Computed values

## 21R-SiC
GFN1-xTB (tight binding) results
me*: 0.57 m₀
lab value: SiC (alpha, wurtzite, P63mc): electron mass 0.6 m_e (300 K)

## Ge5SiN8 (space group F-43m)
DFT (PBEsol) results
me*: 0.37 m₀